Computed values

LDA (VWN) gives UPdBi2 (space group P4/nmm) a magnetization M of 0.0 μB per atom.
HSE12 gives rhombohedral Fe6 Ir1 Si1 (space group R-3m, #166) a magnetization M of 2.4 μB per atom.
AM05 gives bcc Fe (space group Im-3m) (spins up-up-down) a magnetization M of 0.7 μB per atom. Measurements on Fe (Im-3m) find a saturation moment per atom of 2.2 μB (bulk).
r2SCAN meta-GGA predicts that Li3ReH6 (space group Fm-3m) has a magnetization M of 0.2 μB per atom.
MS2 gives tetragonal Co1 Pd2 Ti1 (space group P4/mmm, #123) (on the lattice of HfPd2Co) (remark: doubtful) a magnetization M of 0.2 μB per atom.
WC predicts that rhombohedral Al1 H6 Sm1 (space group R-3m, #166) has a magnetization M of 0.6 μB per atom.
DFT (PBEsol) gives orthorhombic Al1 Au1 Mn1 Ni1 (space group Pmmm, #47) (on the lattice of MnRhNiAl) a magnetization M of 0.9 μB per atom.
r2SCAN meta-GGA gives tetragonal Co1 Ir1 Ni6 (space group P4/mmm, #123) a magnetization M of 0.9 μB per atom.
DFT-LDA gives tetragonal In3 Mn2 Ni1 (space group P4/mmm, #123) a magnetization M of 1.0 μB per atom.
TPSS gives rhombohedral B2 Ni1 O6 Si1 (space group R-3, #148) a magnetization M of 0.2 μB per atom.
r2SCAN meta-GGA gives trigonal Fe2 Ga1 (space group P-3m1, #164) a magnetization M of 1.7 μB per atom.
DFT (PBEsol) gives Mn5Fe2Pt3 (space group P4/mmm) a magnetization M of 1.8 μB per atom.